Simulation summary

Within HSE06+rVV10 on r2SCAN+rVV10 geometries, Fe/1H-WSe2 free-standing monolayer with two adjacent top-face Se monovacancies (one Fe atom) (adsorbed from above, 79-atom sheet supercell) is found to have a top filled electronic level, measured from the vacuum level on the side where the atom sits of -4.71 eV and an energy of the lowest unoccupied state referenced to the atom-side vacuum level of -3.96 eV. Within r2SCAN+rVV10, the reaction Si-CH3 + HF → Si-F + CH4 of one molecule with one Si-CH3 bond in organosilicate glass (SiCOH) with one methyl group to three Si (modelled as Si30C10O55H30) (at one 1.83 Å bond picked for a low transition state, with the attacked Si bonded to 3 O and 1 C, and the leaving C to 3 H and 1 Si at angles of 109°, 111° and 113° to the bond) (remark: the glass is a bond-switching model) is found to have a ZPE correction to the energy of the unreacted molecule next to the bond (relative to the free gas and bare glass) of 0.08 eV, a zero-point energy correction to the transition-state energy relative to the free gas and the empty glass of -0.03 eV and a ZPE-corrected minus uncorrected reaction energy (relative to the free gas and the empty glass, by-product released to the gas phase) of 0.04 eV. oxygen vacancy with incorporated hydrogen near the interface between amorphous HfO2 and the amorphous InGaZnO4 beneath it (depth in a-InGaZnO4 = 1.0 Å, relative to interface 1) was studied in HSE06 (remark: one site in one model; includes a wider rearrangement of the stack; a lower structure may be missing; the passivant doesn't stay bonded at the defect; not checked against measurements), where its H dissociation energy to interstitial H 5.8 Å into a-InGaZnO4, EF at the VBM of a-InGaZnO4 equals -0.03 eV, its binding energy of H relative to interstitial H at 5.8 Å into the amorphous InGaZnO4, positive for bound, EF at the a-InGaZnO4 midgap equals -0.03 eV and its EB, positive when bound, relative to interstitial H 5.8 Å deep in amorphous InGaZnO4, EF = E_CBM of amorphous InGaZnO4 equals -0.03 eV. Within rev-vdW-DF2, Si3H8_ads + Cl_ads → SiH3SiH2SiH2_ads + HCl_ads over MnP-type RhSi(011) with Si termination (cell axes b < a < c) (remark: not checked against measurements) is found to have a reaction energy for separately adsorbed reactants and products of 0.13 eV. An O atom (bonded to 2 In and 2 Zn; 3.25 Å from the defect) at an O vacancy holding one H (charge +1; as H on metal; the missing O was bonded to 1 In and 3 Zn; nearest metals Zn at 1.9 Å, Zn at 2.0 Å, In at 2.3 Å, Zn at 2.4 Å and Zn at 3.1 Å) in amorphous In-Zn-O with In:Zn = 1:3 was studied in HSE06 on r2SCAN geometries (remark: such values missed their lab check; a learned potential made the glass; the sign means little, as η is near 1), where its NQCC C_Q for ¹⁷O equals -1.51 MHz. Within HISS, an interstitial Rh atom in alpha-aluminium oxide (space group R-3c) (μ_tot(q = +2) = 1 μB, μ_tot(q = +1) = 2 μB) (remark: such values missed their lab check) is found to have a vertical emission energy for radiative electron capture at charge state +2 of 3.10 eV, a vertical electron photoionization energy of the defect in charge state +1 of 6.55 eV, a vertical luminescence energy for valence-band hole capture, initial defect charge +1 of 2.89 eV and an optical ionization energy (vertical) for hole detrapping from charge +2 of 6.35 eV. A metal with a share of the trapped electrons at interstitial H (charge -1; with two electrons trapped on metals) in non-crystalline In–Ga–Zn oxide with [In]:[Ga]:[Zn] = 2:2:1 was studied in HSE06 on r2SCAN geometries (remark: such values missed their lab check, which had only other elements; a learned potential made the glass; some sites may ionize in a larger cell; some sites aren't minima in HSE06; some sites include a lasting rearrangement of the glass; most sites are probably less stable than at charge +1), where its site-averaged magnitude of C_Q for ¹¹⁵In coordinated to 5 O (11 sites) equals 235 MHz. Within DD-RSH-CAM, Cl on O's site in cubic SrTiO3 (space group Pm-3m) is found to have a nearest-neighbor Cl-Ti distance (charge state +1) of 2.32 Å and a displacement of Cl from the lattice site in charge state +1 of 0.26 Å. e + VO2(OH) → O + VO(OH)+ + 2e (dissociative ionization, gas phase) was studied in CCSD(T)//ωB97X-D3(BJ) (remark: not checked against measurements; some of this molecule's thresholds have a large triples correction), where its thermochemical threshold at 0 K equals 13.99 eV. dissociation of adsorbed SiBr into Br* and Si* on Mo(110) at a Si precoverage of 14.3 nm⁻² (simulation cell of 1.12 nm² in the surface plane) was studied in r2SCAN+rVV10//rev-vdW-DF2 (remark: the same calculation in rev-vdW-DF2 missed its lab check on clean surfaces' barriers; the surface itself rearranges; a lower path, on which other bonds change too, may exist), where its barrier height from the adsorbed reactant to the transition state equals 0.90 eV. Within harmonic transition-state theory on r2SCAN+rVV10//rev-vdW-DF2, H loss from cyclo[CCCH2CH2CCH(O)CH2CH2]* to the surface, giving cyclo[CCCH2CH2CH(O)CCHCH2]* + H*, on Ir(211) (remark: the same calculation in rev-vdW-DF2 missed its lab check on barriers) is found to have a log10 of the forward rate constant in s⁻¹ at 200 °C of 8.8, a log10 of the forward rate constant in s⁻¹ at 300 °C of 9.6, a log10 of the forward rate constant in s⁻¹ at 400 °C of 10.2 and a 300 °C reverse rate constant per site at unit coverages, log10(k/s⁻¹) of 2.9. Within RPBE ΔSCF on r2SCAN+rVV10 geometries, an O atom (bonded to H and C, and to Ru of the surface; donating an H bond to O) of intact adsorbed tBuOH on O(2×2)/Ru(0001) surface with hcp-site O at 1/4 ML coverage (surface coverage 0.99 nm⁻²) (remark: its lab check passed, but had no case like this) is found to have an EB(O 1s) (EF = 0, calibrated to one experimental line) of 532.55 eV.